[DFT (r2SCAN)] amorphous InGaZnO4 (cooled at 270 K/ps), O vacancy (charge +1; the missing O was bonded to 2 In, 1 Ga and 1 Zn; nearest metals Ga at 1.9 Å, Zn at 2.0 Å, In at 2.2 Å, In at 2.3 Å and Ga at 3.7 Å) (remark: not checked against measurements; a learned potential made the glass; it may ionize in a larger cell; this form is never the stable one in HSE06): root-mean-square width of the entire electron spin resonance spectrum arising from indium, gallium and hydrogen hyperfine interactions = 179.5 mT, standard deviation σ of the entire In, Ga and H hyperfine pattern in ESR after removing the nucleus with the largest contribution = 99.3 mT, PR_spin (fraction of cell, ≈170 atoms) = 0.178
[transition-state theory on optB88-vdW//r2SCAN+rVV10] a-SiO2 slab with 4.1 surface OH per nm², reaction O-H* + Ru(EtCp)(NC4H4) → O-Ru(NC4H4)* + EtCpH (Ru(EtCp)(NC4H4) = (ethylcyclopentadienyl)(pyrrolyl)ruthenium), lateral cell area 1.45 nm², under 10 Pa of gas (remark: r2SCAN+rVV10 missed its lab check on sticking probabilities; a lower path may exist; an upper limit; one patch of a glass that a learned potential made; the adsorbed and transition states count from slightly different forms of the surface; the product can fall back, so it assumes a further step that takes 1 s; the reference surface relaxed to a lower form; the slab has a lower form; with estimated vibrations): log10 of the site-normalised net rate (s⁻¹) at 150 °C, parallel reactions not considered = -17.0, log10 of the site-normalised net rate (s⁻¹) at 250 °C, parallel reactions not considered = -12.9, log10 of the site-normalised net rate (s⁻¹) at 350 °C, parallel reactions not considered = -9.3, log10 of the site-normalised net rate (s⁻¹) at 450 °C, parallel reactions not considered = -7.7
[ωB97M-V//r2SCAN+rVV10] hydroxylated monoclinic HfO2(-111), with 2.3 terminal OH and 2.3 bridging OH per nm², reaction O-Hf(C5H5)(NMe2)2* + O3 → O-Hf(NMe2)2(C5H5O3)* (oxidant's insertion; following O-H* + HfCp(NMe2)3 → O-Hf(C5H5)(NMe2)2* + HNMe2; the grafted Hf is bonded to two O of the surface), 1.31 nm² cell (remark: not checked against measurements): adsorption energy before reaction, E(adsorbed) − E(separated) = -0.08 eV, reaction energy relative to the separated reactants = -1.29 eV
[hybrid DFT (HSE06)] α-Al2O3, As_{O} center, q = +5, As displaced from the lattice site on relaxation, similar to a vacancy–interstitial complex (remark: its small supercell probably lowers the symmetry; rough, as an atom is too loosely held to be harmonic): As–O bond-stretching force constant k (2 closest O among the neighbours of As and of its original site) = 28.8 eV/Å², As–Al bond-stretching force constant k (2 closest Al among the neighbours of As and of its original site) = 3.3 eV/Å², As–Al bond-stretching force constant (3rd closest Al atom among the neighbours of As and of its original site) = 4.3 eV/Å², k_stretch(As–Al) for the 4th closest Al to As among those adjacent to it or to its initial site = 4.2 eV/Å²
[HSE06 on r2SCAN geometries] amorphous In-Ga-O with In:Ga = 3:1, O atom (bonded to 4 In; 3.51 Å from the defect) at interstitial H (charge -1; as a hydroxyl; nearest metals In at 2.6 Å, Ga at 2.6 Å, In at 2.8 Å, In at 2.8 Å and In at 3.1 Å) (remark: such values missed their lab check; a learned potential made the glass; it may ionize in a larger cell; metals trap two of the electrons, and in HSE06 such forms are almost never as stable as charge +1; includes a lasting rearrangement of the glass): nuclear quadrupole coupling constant C_Q of ¹⁷O = 1.92 MHz
[HSE06 ΔSCF on r2SCAN geometries] sinoite (Si2N2O), N_{O}–O_{N}, charge 0, atom: O with 3 Si at 1.73 to 1.91 Å, part of the defect (remark: such values missed their lab check): O 1s XPS chemical shift relative to the defect-free host = 1.83 eV
[DFT-PBEsol] Si(100)-p(2×2) (clean, buckled dimers), band of the N-C stretch of CH3 bonded to N (mixed with the rock of CH3 bonded to C; the lower in wavenumber of 2 such; 2 modes per cell) at the reacting site after the step Hf(NEtMe)4 → Hf(NEtMe)3* + NEtMe*, in-plane cell area of 1.2 nm² (remark: the product may have lower forms): intensity-weighted mean harmonic frequency = 972 1/cm
[RPBE on rescaled PBEsol geometries] hexagonal Ru (space group P63/mmc), molybdenum impurity atom on the (0001) facet, Mo adsorbed at a terrace hcp site, unreconstructed stepped (01-19) surface with the A step (close-packed, square microfacet), 10.5 Å mean terrace width, A/B steps alternating, 1 Mo every 8.1 Å along the step direction: μ(Mo) = 0.0 μB
[HSE06 on r2SCAN geometries] amorphous In-Ga-O with In:Ga = 1:1, O atom (bonded to 1 In and 2 Ga; 3.42 Å from the defect) at an O vacancy (charge 0; the missing O was bonded to 2 In and 1 Ga; nearest metals In at 1.8 Å, In at 2.3 Å, Ga at 3.0 Å, Ga at 3.1 Å and Ga at 3.3 Å) (remark: such values missed their lab check; a learned potential made the glass): nuclear quadrupole coupling constant C_Q of ¹⁷O = 4.81 MHz
[harmonic transition-state theory on optB88-vdW//rev-vdW-DF2] decomposition of surface-bound MoCl4 to surface-bound MoCl3 and Cl on Mo(110) with 10.7 coadsorbed O atoms per nm², in-plane cell area 1.12 nm² (remark: the same calculation in rev-vdW-DF2 missed its lab check on clean surfaces' barriers; it may split as it lands; a ligand has nearly left the adsorbed molecule; the layer has a lower arrangement that the search missed; may be too fast, as any rise to the separated fragments isn't counted): log10 k_fwd (s⁻¹) at 200 °C = 12.1, log10 k_fwd (s⁻¹) at 300 °C = 12.2, log10 k_fwd (s⁻¹) at 400 °C = 12.2
[PBEsol on r2SCAN geometries] intrinsic SF on (111) in random-alloy ZB In0.25Al0.75P, local composition same as the bulk alloy (unsegregated) (remark: the same calculation in r2SCAN missed its lab check): SFE = 11.0 mJ/m²
[harmonic transition-state theory on r2SCAN+rVV10//rev-vdW-DF2] SiHCl* → SiH* + Cl* on the Si-terminated C54-TiSi2(111) surface (remark: the same calculation in rev-vdW-DF2 missed its lab check on barriers; no saddle, as the path falls straight to the products): log10 k_fwd (s⁻¹) at 200 °C = 5.3, log10 k_fwd (s⁻¹) at 300 °C = 6.5, log10 k_fwd (s⁻¹) at 400 °C = 7.4, 300 °C reverse rate constant per site at unit coverages, log10(k/s⁻¹) = 8.8